Simulation summary

We ran RPBE on rescaled r²SCAN geometries on a B interstitial defect (B$_{i}$) in Al1 C1 Ti2 (P6$_3$/mmc) (in equilibrium with B$_2$H$_6$ and H$_2$ at 1 bar each, compound phases excluded) (remark: not checked against measurements; beyond the dilute limit, so only a formal value) and found that its log10 of the boron solubility (atoms per host atom) at 100 °C is 0.9, its log10 of the boron solubility (atoms per host atom) at 400 °C is 2.8 and its log10 of the boron solubility (atoms per host atom) at 800 °C is 3.9.

We ran r²SCAN+rVV10 on rescaled r²SCAN geometries on a B interstitial defect (B$_{i}$) in Si2 W1 (I4/mmm) (in equilibrium with B$_2$H$_6$ and H$_2$ at 1 bar each, compound phases excluded) (remark: not checked against measurements) and found that its log10 of the boron solubility (atoms per host atom) at 100 °C is -30.2, its log10 of the boron solubility (atoms per host atom) at 400 °C is -14.6 and its log10 of the boron solubility (atoms per host atom) at 800 °C is -7.2.

We ran RPBE on rescaled r²SCAN geometries on the bound vacancy–boron pair in Mo (Im-3m) (equilibrium vacancies, 1 bar B$_2$H$_6$ + 1 bar H$_2$, compound formation excluded) (remark: not checked against measurements; beyond the dilute limit, so only a formal value) and found that its log10 of the boron solubility (atoms per host atom) at 800 °C is -1.6.

When interstitial B in Al3Sc (Pm-3m) (under 1 bar each of B2H6 and H2, if no compound forms) is calculated with RPBE on rescaled r²SCAN geometries (remark: not checked against measurements; beyond the dilute limit, so only a formal value), the log10 of the boron solubility (atoms per host atom) at 800 °C is -1.5.

When a B interstitial defect (B$_{i}$) in Al3 Ti1 (I4/mmm) (in equilibrium with B$_2$H$_6$ and H$_2$ at 1 bar each, compound phases excluded) is calculated with r²SCAN+rVV10 on rescaled r²SCAN geometries (remark: not checked against measurements), the log10 of the boron solubility (atoms per host atom) at 100 °C is -5.2.

We ran PBEsol on rescaled RPBE geometries on a B interstitial defect (B$_{i}$) in Co (Fm-3m) (FM, p(B$_2$H$_6$) = p(H$_2$) = 1 bar, compound formation neglected) (remark: the same calculation in RPBE missed its lab check on heats of solution; beyond the dilute limit, so only a formal value) and found that its log10 of the boron solubility (atoms per host atom) at 100 °C is 4.3, its log10 of the boron solubility (atoms per host atom) at 400 °C is 4.6 and its log10 of the boron solubility (atoms per host atom) at 800 °C is 4.9.